Relaxed structures from a DFT study of Rh(hfac)(CO)2 adsorbed on Rh(211) precovered with 10.1 H per nm²

They can include metastable forms and reference structures, such as a clean host or a free molecule. Learned potentials proposed many of the starting structures, and made any amorphous part.

A slab (C7F6H19O4Rh121), relaxed in rev-vdW-DF2 with the first 60 atoms held:
157
Lattice="13.4753 0 0 -2.6951 13.2031 0 0 0 25" pbc="T T F"
Rh 6.738 0 6
Rh -0.27 1.32 6
Rh 6.199 2.641 6
Rh -0.808 3.961 6
Rh 5.66 5.281 6
Rh -1.347 6.601 6
Rh 5.121 7.922 6
Rh -1.887 9.242 6
Rh 4.582 10.562 6
Rh -2.426 11.883 6
Rh 2.156 0.44 6.778
Rh 8.624 1.76 6.778
Rh 1.617 3.081 6.778
Rh 8.085 4.401 6.778
Rh 1.078 5.721 6.778
Rh 7.546 7.042 6.778
Rh 0.539 8.362 6.778
Rh 7.007 9.682 6.778
Rh 0 11.002 6.778
Rh 6.468 12.323 6.778
Rh 11.05 0.88 7.556
Rh 4.043 2.2 7.556
Rh 10.511 3.521 7.556
Rh 3.504 4.841 7.556
Rh 9.972 6.161 7.556
Rh 2.965 7.482 7.556
Rh 9.433 8.802 7.556
Rh 2.426 10.122 7.556
Rh 8.894 11.443 7.556
Rh 1.887 12.763 7.556
Rh 0 0 8.334
Rh 6.468 1.32 8.334
Rh -0.539 2.641 8.334
Rh 5.929 3.961 8.334
Rh -1.078 5.281 8.334
Rh 5.39 6.601 8.334
Rh -1.617 7.922 8.334
Rh 4.851 9.242 8.334
Rh -2.156 10.562 8.334
Rh 4.312 11.883 8.334
Rh 8.894 0.44 9.112
Rh 1.887 1.76 9.112
Rh 8.355 3.081 9.112
Rh 1.347 4.401 9.112
Rh 7.816 5.721 9.112
Rh 0.808 7.042 9.112
Rh 7.277 8.362 9.112
Rh 0.27 9.682 9.112
Rh 6.738 11.002 9.112
Rh -0.269 12.323 9.112
Rh 4.312 0.88 9.89
Rh 10.78 2.2 9.89
Rh 3.773 3.521 9.89
Rh 10.241 4.841 9.89
Rh 3.234 6.161 9.89
Rh 9.702 7.482 9.89
Rh 2.695 8.802 9.89
Rh 9.163 10.122 9.89
Rh 2.156 11.443 9.89
Rh 8.624 12.763 9.89
Rh 13.19 1.324 10.638
Rh 12.653 3.953 10.638
Rh 5.651 5.279 10.649
Rh 12.106 6.59 10.644
Rh 11.567 9.237 10.628
Rh 4.572 10.56 10.644
Rh 6.187 2.638 10.65
Rh 5.112 7.923 10.653
Rh 11.027 11.875 10.657
Rh 4.024 13.197 10.659
Rh 2.129 0.432 11.407
Rh 8.596 1.757 11.425
Rh 1.591 3.077 11.406
Rh 8.058 4.399 11.434
Rh 1.055 5.726 11.429
Rh 7.525 7.037 11.43
Rh 0.521 8.351 11.381
Rh 6.996 9.67 11.412
Rh -0.022 10.977 11.424
Rh 6.437 12.313 11.424
Rh 11.044 0.876 12.185
Rh 4.039 2.19 12.188
Rh 10.5 3.525 12.196
Rh 3.506 4.848 12.184
Rh 9.966 6.158 12.204
Rh 2.965 7.483 12.181
Rh 9.437 8.808 12.191
Rh 2.434 10.111 12.173
Rh 8.883 11.44 12.195
Rh 1.878 12.741 12.196
Rh 13.448 0.005 13.042
Rh 6.44 1.302 13.046
Rh 12.927 2.634 13.044
Rh 5.89 3.954 13.028
Rh 12.383 5.261 13.033
Rh 5.367 6.609 13.047
Rh 11.843 7.933 12.964
Rh 4.853 9.272 13.032
Rh 11.302 10.547 13.008
Rh 4.287 11.843 13.064
Rh 0.811 7.05 13.734
Rh 0.243 9.655 13.666
Rh 6.745 10.99 13.737
Rh -0.263 12.318 13.698
Rh 8.882 0.404 13.754
Rh 1.884 1.752 13.752
Rh 8.327 3.074 13.803
Rh 1.349 4.404 13.754
Rh 7.826 5.746 13.803
Rh 7.287 8.39 13.755
H -0.964 6.624 14.129
H 7.113 0.045 14.22
H 0.144 1.39 14.217
H 6.559 2.716 14.217
H -0.407 4.061 14.212
H 6.035 5.361 14.203
H 5.536 8.028 14.19
H -2.071 11.988 14.153
H 3.677 10.512 14.351
Rh 4.252 0.839 14.452
Rh 10.765 2.175 14.482
Rh 3.717 3.504 14.482
Rh 10.241 4.811 14.475
Rh 3.181 6.156 14.464
Rh 2.656 8.787 14.525
Rh 2.038 11.412 14.54
Rh 8.558 12.777 14.479
Rh 9.8 7.487 14.558
Rh 9.156 10.144 14.595
H 9.01 1.809 14.958
H 8.462 4.492 14.971
H 7.992 7.14 14.955
H 3.088 2 15.242
H 2.521 4.614 15.244
H 7.821 11.164 15.21
H 3.531 7.613 15.433
H 11.522 0.985 15.508
H 11.041 3.595 15.469
O 0.142 8.594 15.568
Rh 11.561 9.348 15.604
C 10.89 7.483 16.159
C 1.32 9.004 16.177
C 9.889 10.151 16.41
C 1.465 10.461 16.445
O -0.911 11.063 16.433
C 0.311 11.282 16.687
O 11.248 6.882 17.104
H 2.33 10.708 17.073
F 1.486 6.814 17.157
F 2.308 0.284 17.325
C 1.59 8.134 17.412
F 1.762 13.088 17.407
O 9.648 10.454 17.518
C 0.527 12.538 17.569
F 2.817 8.373 17.93
F 0.677 8.428 18.378
F 0.42 12.169 18.866

A slab (C7F6H19O4Rh121), relaxed in rev-vdW-DF2 with the first 60 atoms held:
157
Lattice="13.4753 0 0 -2.6951 13.2031 0 0 0 25" pbc="T T F"
Rh 6.738 0 6
Rh -0.27 1.32 6
Rh 6.199 2.641 6
Rh -0.808 3.961 6
Rh 5.66 5.281 6
Rh -1.347 6.601 6
Rh 5.121 7.922 6
Rh -1.887 9.242 6
Rh 4.582 10.562 6
Rh -2.426 11.883 6
Rh 2.156 0.44 6.778
Rh 8.624 1.76 6.778
Rh 1.617 3.081 6.778
Rh 8.085 4.401 6.778
Rh 1.078 5.721 6.778
Rh 7.546 7.042 6.778
Rh 0.539 8.362 6.778
Rh 7.007 9.682 6.778
Rh 0 11.002 6.778
Rh 6.468 12.323 6.778
Rh 11.05 0.88 7.556
Rh 4.043 2.2 7.556
Rh 10.511 3.521 7.556
Rh 3.504 4.841 7.556
Rh 9.972 6.161 7.556
Rh 2.965 7.482 7.556
Rh 9.433 8.802 7.556
Rh 2.426 10.122 7.556
Rh 8.894 11.443 7.556
Rh 1.887 12.763 7.556
Rh 0 0 8.334
Rh 6.468 1.32 8.334
Rh -0.539 2.641 8.334
Rh 5.929 3.961 8.334
Rh -1.078 5.281 8.334
Rh 5.39 6.601 8.334
Rh -1.617 7.922 8.334
Rh 4.851 9.242 8.334
Rh -2.156 10.562 8.334
Rh 4.312 11.883 8.334
Rh 8.894 0.44 9.112
Rh 1.887 1.76 9.112
Rh 8.355 3.081 9.112
Rh 1.347 4.401 9.112
Rh 7.816 5.721 9.112
Rh 0.808 7.042 9.112
Rh 7.277 8.362 9.112
Rh 0.27 9.682 9.112
Rh 6.738 11.002 9.112
Rh -0.269 12.323 9.112
Rh 4.312 0.88 9.89
Rh 10.78 2.2 9.89
Rh 3.773 3.521 9.89
Rh 10.241 4.841 9.89
Rh 3.234 6.161 9.89
Rh 9.702 7.482 9.89
Rh 2.695 8.802 9.89
Rh 9.163 10.122 9.89
Rh 2.156 11.443 9.89
Rh 8.624 12.763 9.89
Rh 13.193 1.315 10.632
Rh 12.117 6.6 10.633
Rh 11.575 9.235 10.64
Rh 4.576 10.563 10.645
Rh 11.037 11.88 10.639
Rh 4.031 13.202 10.647
Rh 6.185 2.643 10.653
Rh 12.656 3.956 10.651
Rh 5.64 5.28 10.662
Rh 5.105 7.92 10.65
Rh 2.136 0.443 11.405
Rh 8.598 1.754 11.431
Rh 1.6 3.068 11.436
Rh 8.053 4.394 11.434
Rh 1.065 5.701 11.428
Rh 7.513 7.037 11.431
Rh 0.511 8.36 11.409
Rh 6.986 9.686 11.43
Rh -0.02 10.989 11.401
Rh 6.454 12.325 11.426
Rh 11.058 0.88 12.189
Rh 4.042 2.205 12.192
Rh 10.502 3.52 12.189
Rh 3.463 4.822 12.231
Rh 9.968 6.157 12.185
Rh 2.959 7.475 12.192
Rh 9.42 8.805 12.186
Rh 2.434 10.12 12.178
Rh 8.909 11.449 12.197
Rh 1.883 12.76 12.181
Rh 12.912 2.629 12.947
Rh 6.428 1.327 13.037
Rh 12.386 5.293 12.976
Rh 5.355 6.592 13.048
Rh 11.84 7.893 13.011
Rh 4.826 9.246 13.028
Rh 11.302 10.581 13.014
Rh 4.299 11.883 13.034
Rh -2.678 13.193 12.967
Rh 5.853 3.955 13.058
Rh 1.887 1.714 13.729
Rh 0.761 7.024 13.702
Rh -0.304 12.317 13.693
Rh 8.894 0.451 13.783
Rh 8.353 3.089 13.779
Rh 7.802 5.721 13.801
Rh 7.273 8.373 13.8
Rh 0.22 9.671 13.774
Rh 6.785 11.042 13.797
Rh 1.225 4.426 13.887
H 7.157 0.081 14.195
H 6.559 2.724 14.211
H 6.031 5.356 14.227
H 5.533 8.02 14.199
H -1.5 9.324 14.197
H 5.015 10.659 14.186
Rh 4.279 0.827 14.437
Rh 10.778 2.257 14.542
Rh 10.277 4.867 14.451
Rh 3.163 6.171 14.455
Rh 9.724 7.482 14.474
Rh 2.666 8.791 14.476
Rh 9.208 10.115 14.467
Rh 2.132 11.425 14.465
Rh 3.654 3.453 14.6
Rh 8.78 12.781 14.567
H 0.91 8.45 14.93
H 0.358 11.092 14.931
H 6.903 12.423 14.944
H 9.029 1.878 14.968
H 8.479 4.481 14.953
H 7.925 7.122 14.966
H 7.41 9.79 14.963
H 10.696 6.327 15.356
H 3.531 7.598 15.417
H 10.033 8.899 15.447
H 2.504 12.844 15.378
Rh -0.331 1.652 15.527
H 2.924 10.217 15.47
O 0.175 3.741 15.675
O 1.862 1.487 15.875
C 10.18 12.895 15.934
C 1.238 4.42 16.081
C 2.75 2.395 16.34
C 11.375 2.258 16.387
C 2.529 3.816 16.394
F -0.178 6.331 16.476
O 10.722 12.226 16.739
C 0.832 5.601 16.984
H 3.153 4.381 17.093
F 3.931 0.553 17.332
F 1.869 6.428 17.252
C 3.599 1.849 17.497
O 11.118 2.454 17.514
F 4.737 2.563 17.66
F 0.409 5.086 18.165
F 2.893 1.936 18.653

A slab (C7F6H19O4Rh121), relaxed in rev-vdW-DF2 with the first 60 atoms held:
157
Lattice="13.4753 0 0 -2.6951 13.2031 0 0 0 25" pbc="T T F"
Rh 6.738 0 6
Rh -0.27 1.32 6
Rh 6.199 2.641 6
Rh -0.808 3.961 6
Rh 5.66 5.281 6
Rh -1.347 6.601 6
Rh 5.121 7.922 6
Rh -1.887 9.242 6
Rh 4.582 10.562 6
Rh -2.426 11.883 6
Rh 2.156 0.44 6.778
Rh 8.624 1.76 6.778
Rh 1.617 3.081 6.778
Rh 8.085 4.401 6.778
Rh 1.078 5.721 6.778
Rh 7.546 7.042 6.778
Rh 0.539 8.362 6.778
Rh 7.007 9.682 6.778
Rh 0 11.002 6.778
Rh 6.468 12.323 6.778
Rh 11.05 0.88 7.556
Rh 4.043 2.2 7.556
Rh 10.511 3.521 7.556
Rh 3.504 4.841 7.556
Rh 9.972 6.161 7.556
Rh 2.965 7.482 7.556
Rh 9.433 8.802 7.556
Rh 2.426 10.122 7.556
Rh 8.894 11.443 7.556
Rh 1.887 12.763 7.556
Rh 0 0 8.334
Rh 6.468 1.32 8.334
Rh -0.539 2.641 8.334
Rh 5.929 3.961 8.334
Rh -1.078 5.281 8.334
Rh 5.39 6.601 8.334
Rh -1.617 7.922 8.334
Rh 4.851 9.242 8.334
Rh -2.156 10.562 8.334
Rh 4.312 11.883 8.334
Rh 8.894 0.44 9.112
Rh 1.887 1.76 9.112
Rh 8.355 3.081 9.112
Rh 1.347 4.401 9.112
Rh 7.816 5.721 9.112
Rh 0.808 7.042 9.112
Rh 7.277 8.362 9.112
Rh 0.27 9.682 9.112
Rh 6.738 11.002 9.112
Rh -0.269 12.323 9.112
Rh 4.312 0.88 9.89
Rh 10.78 2.2 9.89
Rh 3.773 3.521 9.89
Rh 10.241 4.841 9.89
Rh 3.234 6.161 9.89
Rh 9.702 7.482 9.89
Rh 2.695 8.802 9.89
Rh 9.163 10.122 9.89
Rh 2.156 11.443 9.89
Rh 8.624 12.763 9.89
Rh 13.192 1.322 10.637
Rh 6.186 2.637 10.648
Rh 12.654 3.953 10.637
Rh 5.649 5.28 10.648
Rh 12.107 6.59 10.643
Rh 11.567 9.238 10.63
Rh 4.569 10.558 10.644
Rh 5.111 7.922 10.655
Rh 11.028 11.876 10.657
Rh 4.024 13.197 10.657
Rh 2.133 0.433 11.409
Rh 8.596 1.756 11.415
Rh 1.585 3.074 11.412
Rh 8.058 4.403 11.427
Rh 1.056 5.728 11.434
Rh 7.524 7.036 11.43
Rh 0.521 8.353 11.384
Rh 6.995 9.669 11.413
Rh -0.019 10.976 11.428
Rh 6.439 12.308 11.416
Rh 11.052 0.874 12.177
Rh 4.043 2.193 12.182
Rh 10.502 3.525 12.189
Rh 3.505 4.846 12.183
Rh 9.965 6.159 12.206
Rh 2.964 7.482 12.182
Rh 9.435 8.807 12.191
Rh 2.434 10.118 12.183
Rh 8.885 11.438 12.197
Rh 1.884 12.741 12.202
Rh 13.454 0.004 13.043
Rh 12.916 2.632 13.045
Rh 5.893 3.952 13.032
Rh 12.382 5.26 13.031
Rh 5.367 6.606 13.046
Rh 11.834 7.929 12.963
Rh 4.852 9.275 13.036
Rh 11.304 10.549 13.007
Rh 6.455 1.307 13.051
Rh 4.298 11.846 13.066
Rh 8.905 0.432 13.723
Rh 0.806 7.052 13.738
Rh 0.233 9.657 13.671
Rh 6.746 10.99 13.738
Rh -0.26 12.312 13.703
Rh 1.881 1.749 13.754
Rh 8.351 3.055 13.766
Rh 1.346 4.403 13.754
Rh 7.82 5.737 13.803
Rh 7.288 8.388 13.756
H -0.974 6.617 14.127
H 7.166 0.066 14.202
H 0.137 1.382 14.219
H 6.571 2.706 14.214
H -0.41 4.063 14.213
H 6.035 5.357 14.208
H 5.538 8.027 14.189
H -2.062 11.986 14.16
H 3.706 10.485 14.327
Rh 4.254 0.849 14.461
Rh 10.716 2.166 14.466
Rh 3.717 3.499 14.479
Rh 10.234 4.792 14.474
Rh 3.182 6.15 14.461
Rh 2.655 8.779 14.52
Rh 8.55 12.786 14.475
Rh 9.79 7.476 14.556
Rh 9.159 10.143 14.591
Rh 2.051 11.407 14.582
H 8.477 4.472 14.964
H 7.988 7.128 14.957
H 3.036 2.016 15.231
H 2.522 4.609 15.241
H 7.83 11.176 15.209
H 3.547 7.609 15.419
H 2.428 12.866 15.438
H 11.411 0.98 15.545
H 10.971 3.559 15.496
O 0.139 8.546 15.55
Rh 11.56 9.317 15.592
C 10.88 7.459 16.159
C 1.319 8.947 16.169
C 9.892 10.129 16.406
C 1.464 10.394 16.48
O -0.906 10.998 16.493
C 0.305 11.191 16.785
F 1.474 6.734 17.104
O 11.236 6.856 17.102
H 2.327 10.614 17.116
F 2.496 0.266 17.347
C 1.584 8.049 17.386
O 9.658 10.424 17.516
C 0.489 12.387 17.758
F 2.81 8.27 17.913
F 1.779 12.746 17.931
F 0.669 8.326 18.356
F 0.003 12.012 18.962

A slab (C7F6H19O4Rh121), relaxed in rev-vdW-DF2 with the first 60 atoms held:
157
Lattice="13.4753 0 0 -2.6951 13.2031 0 0 0 25" pbc="T T F"
Rh 6.738 0 6
Rh -0.27 1.32 6
Rh 6.199 2.641 6
Rh -0.808 3.961 6
Rh 5.66 5.281 6
Rh -1.347 6.601 6
Rh 5.121 7.922 6
Rh -1.887 9.242 6
Rh 4.582 10.562 6
Rh -2.426 11.883 6
Rh 2.156 0.44 6.778
Rh 8.624 1.76 6.778
Rh 1.617 3.081 6.778
Rh 8.085 4.401 6.778
Rh 1.078 5.721 6.778
Rh 7.546 7.042 6.778
Rh 0.539 8.362 6.778
Rh 7.007 9.682 6.778
Rh 0 11.002 6.778
Rh 6.468 12.323 6.778
Rh 11.05 0.88 7.556
Rh 4.043 2.2 7.556
Rh 10.511 3.521 7.556
Rh 3.504 4.841 7.556
Rh 9.972 6.161 7.556
Rh 2.965 7.482 7.556
Rh 9.433 8.802 7.556
Rh 2.426 10.122 7.556
Rh 8.894 11.443 7.556
Rh 1.887 12.763 7.556
Rh 0 0 8.334
Rh 6.468 1.32 8.334
Rh -0.539 2.641 8.334
Rh 5.929 3.961 8.334
Rh -1.078 5.281 8.334
Rh 5.39 6.601 8.334
Rh -1.617 7.922 8.334
Rh 4.851 9.242 8.334
Rh -2.156 10.562 8.334
Rh 4.312 11.883 8.334
Rh 8.894 0.44 9.112
Rh 1.887 1.76 9.112
Rh 8.355 3.081 9.112
Rh 1.347 4.401 9.112
Rh 7.816 5.721 9.112
Rh 0.808 7.042 9.112
Rh 7.277 8.362 9.112
Rh 0.27 9.682 9.112
Rh 6.738 11.002 9.112
Rh -0.269 12.323 9.112
Rh 4.312 0.88 9.89
Rh 10.78 2.2 9.89
Rh 3.773 3.521 9.89
Rh 10.241 4.841 9.89
Rh 3.234 6.161 9.89
Rh 9.702 7.482 9.89
Rh 2.695 8.802 9.89
Rh 9.163 10.122 9.89
Rh 2.156 11.443 9.89
Rh 8.624 12.763 9.89
Rh 13.189 1.315 10.638
Rh 6.182 2.64 10.645
Rh 12.647 3.964 10.64
Rh 5.643 5.282 10.648
Rh 12.115 6.6 10.642
Rh 11.584 9.238 10.634
Rh 4.57 10.559 10.644
Rh 11.035 11.879 10.637
Rh 4.031 13.199 10.643
Rh 5.104 7.921 10.654
Rh 2.127 0.432 11.409
Rh 8.59 1.764 11.419
Rh 1.585 3.077 11.41
Rh 8.059 4.414 11.446
Rh 1.05 5.714 11.416
Rh 7.527 7.032 11.406
Rh 0.521 8.351 11.419
Rh 6.992 9.667 11.429
Rh -0.022 10.99 11.412
Rh 6.441 12.32 11.416
Rh 11.048 0.887 12.185
Rh 4.037 2.202 12.19
Rh 10.507 3.523 12.188
Rh 3.502 4.841 12.194
Rh 9.95 6.158 12.187
Rh 2.96 7.469 12.227
Rh 9.435 8.798 12.173
Rh 2.428 10.088 12.208
Rh 8.904 11.439 12.175
Rh 1.893 12.749 12.17
Rh 13.431 -0.001 13.021
Rh 6.437 1.319 13.026
Rh 12.934 2.641 12.997
Rh 5.929 3.97 13.002
Rh 12.35 5.267 13.028
Rh 5.394 6.625 12.965
Rh 11.828 7.908 13.001
Rh 4.865 9.246 12.988
Rh 11.3 10.559 13.001
Rh 4.293 11.866 13.032
Rh 1.843 1.738 13.737
Rh 8.342 3.103 13.744
Rh 1.321 4.386 13.728
Rh 0.792 7.022 13.748
Rh 6.745 11.008 13.732
Rh 8.881 0.449 13.77
Rh 7.289 8.415 13.826
Rh 0.23 9.669 13.793
Rh -0.298 12.329 13.753
Rh 7.71 5.712 13.96
H 7.559 1.554 14.442
H -0.001 5.494 14.439
H -0.528 8.123 14.438
H -1.059 10.787 14.448
H 5.439 12.127 14.445
H 1.07 0.208 14.454
Rh 4.265 0.836 14.451
Rh 10.765 2.203 14.499
Rh 3.757 3.464 14.486
Rh 10.178 4.837 14.471
Rh 3.226 6.127 14.486
Rh 9.726 7.475 14.457
Rh 9.201 10.162 14.466
H 3.582 10.372 14.46
Rh 2.109 11.485 14.466
Rh 8.59 12.759 14.46
Rh 2.737 8.798 14.626
H 12.463 2.545 14.674
H 5.446 3.804 14.662
H 2.003 3.137 14.929
H 10.281 8.951 15.206
H 1.409 9.875 15.166
H 10.53 6.269 15.45
H 9.491 11.609 15.435
H 4.346 2.206 15.544
H 2.416 12.926 15.466
H 11.286 0.92 15.574
H 10.778 3.592 15.564
Rh 5.91 7.11 15.639
C 7.134 5.475 15.818
C 7.417 8.397 15.8
O 4.29 5.931 16.349
C 3.053 6.411 16.558
C 2.713 7.828 16.613
O 4.985 8.712 16.554
C 3.706 8.857 16.7
O 7.886 8.927 16.745
O 7.281 4.791 16.76
H 1.729 8.048 17.033
F 0.865 5.693 17.177
F 4.056 11.183 17.161
F 2.464 4.199 17.274
C 2.18 5.503 17.433
C 3.387 10.091 17.571
F 2.065 10.386 17.604
F 2.389 5.81 18.739
F 3.772 9.822 18.841

A slab (C7F6H19O4Rh121), relaxed in rev-vdW-DF2 with the first 60 atoms held:
157
Lattice="13.4753 0 0 -2.6951 13.2031 0 0 0 25" pbc="T T F"
Rh 6.738 0 6
Rh -0.27 1.32 6
Rh 6.199 2.641 6
Rh -0.808 3.961 6
Rh 5.66 5.281 6
Rh -1.347 6.601 6
Rh 5.121 7.922 6
Rh -1.887 9.242 6
Rh 4.582 10.562 6
Rh -2.426 11.883 6
Rh 2.156 0.44 6.778
Rh 8.624 1.76 6.778
Rh 1.617 3.081 6.778
Rh 8.085 4.401 6.778
Rh 1.078 5.721 6.778
Rh 7.546 7.042 6.778
Rh 0.539 8.362 6.778
Rh 7.007 9.682 6.778
Rh 0 11.002 6.778
Rh 6.468 12.323 6.778
Rh 11.05 0.88 7.556
Rh 4.043 2.2 7.556
Rh 10.511 3.521 7.556
Rh 3.504 4.841 7.556
Rh 9.972 6.161 7.556
Rh 2.965 7.482 7.556
Rh 9.433 8.802 7.556
Rh 2.426 10.122 7.556
Rh 8.894 11.443 7.556
Rh 1.887 12.763 7.556
Rh 0 0 8.334
Rh 6.468 1.32 8.334
Rh -0.539 2.641 8.334
Rh 5.929 3.961 8.334
Rh -1.078 5.281 8.334
Rh 5.39 6.601 8.334
Rh -1.617 7.922 8.334
Rh 4.851 9.242 8.334
Rh -2.156 10.562 8.334
Rh 4.312 11.883 8.334
Rh 8.894 0.44 9.112
Rh 1.887 1.76 9.112
Rh 8.355 3.081 9.112
Rh 1.347 4.401 9.112
Rh 7.816 5.721 9.112
Rh 0.808 7.042 9.112
Rh 7.277 8.362 9.112
Rh 0.27 9.682 9.112
Rh 6.738 11.002 9.112
Rh -0.269 12.323 9.112
Rh 4.312 0.88 9.89
Rh 10.78 2.2 9.89
Rh 3.773 3.521 9.89
Rh 10.241 4.841 9.89
Rh 3.234 6.161 9.89
Rh 9.702 7.482 9.89
Rh 2.695 8.802 9.89
Rh 9.163 10.122 9.89
Rh 2.156 11.443 9.89
Rh 8.624 12.763 9.89
Rh 13.195 1.316 10.646
Rh 6.186 2.639 10.649
Rh 12.656 3.953 10.643
Rh 5.651 5.279 10.646
Rh 12.112 6.587 10.634
Rh 11.57 9.238 10.625
Rh 11.035 11.88 10.644
Rh 5.108 7.922 10.654
Rh 4.572 10.564 10.656
Rh 4.025 13.202 10.66
Rh 2.139 0.413 11.449
Rh 8.591 1.756 11.434
Rh 1.593 3.071 11.408
Rh 8.061 4.406 11.431
Rh 1.056 5.721 11.433
Rh 7.519 7.043 11.436
Rh 0.528 8.347 11.368
Rh 6.994 9.677 11.428
Rh -0.012 10.99 11.41
Rh 6.44 12.314 11.435
Rh 11.032 0.879 12.191
Rh 4.037 2.194 12.191
Rh 10.498 3.525 12.189
Rh 3.507 4.848 12.184
Rh 9.978 6.166 12.193
Rh 2.96 7.487 12.206
Rh 9.435 8.802 12.186
Rh 2.439 10.113 12.191
Rh 8.891 11.449 12.188
Rh 1.876 12.742 12.222
Rh 11.857 7.911 12.931
Rh 12.909 2.63 13.042
Rh 5.9 3.965 13.026
Rh 12.38 5.298 13.022
Rh 5.365 6.607 13.049
Rh 4.829 9.25 13.035
Rh 11.298 10.557 12.956
Rh 10.763 13.174 13.016
Rh 6.428 1.311 13.051
Rh 4.252 11.87 13.053
Rh 0.231 9.64 13.601
Rh 1.869 1.725 13.749
Rh 1.323 4.421 13.75
Rh 0.758 7.034 13.716
Rh 8.867 0.436 13.803
Rh 8.34 3.094 13.798
Rh 7.856 5.761 13.799
Rh 7.297 8.379 13.793
Rh 6.751 11.005 13.792
Rh -0.34 12.271 13.775
H 7.096 0.073 14.229
H 0.148 1.343 14.204
H 6.6 2.739 14.201
H -0.419 4.096 14.204
H 6.09 5.373 14.187
H 5.542 8.009 14.197
H 4.952 10.645 14.211
Rh 4.223 0.875 14.46
Rh 10.771 2.208 14.486
Rh 3.734 3.515 14.478
Rh 10.277 4.839 14.464
Rh 3.173 6.124 14.467
Rh 2.618 8.752 14.525
Rh 9.218 10.205 14.544
Rh 2.009 11.429 14.546
Rh 8.634 12.797 14.465
Rh 9.853 7.507 14.556
H 2 3.157 14.946
H 8.985 1.842 14.971
H 8.477 4.505 14.962
H 8.034 7.139 14.961
H 7.44 9.799 14.975
H 6.849 12.399 14.963
H 4.564 2.308 15.431
H 3.528 7.582 15.415
H 11.608 1.026 15.461
H 11.089 3.622 15.457
H 3.974 4.942 15.487
O 0.082 8.452 15.546
Rh -1.853 9.451 15.493
O -0.599 11.307 15.753
C 10.821 7.665 16.209
C 1.266 8.815 16.153
C 10.091 10.554 16.248
C 0.669 11.345 16.238
C 1.571 10.225 16.392
F 2.963 0.411 16.913
F 1.425 6.592 17.044
H 2.38 10.383 17.11
O 11.097 7.202 17.252
O 10.008 11.088 17.29
C 0.81 12.432 17.31
C 1.537 7.902 17.357
F 2.103 12.668 17.638
F 2.766 8.107 17.883
F 0.628 8.16 18.332
F 0.161 12.058 18.434
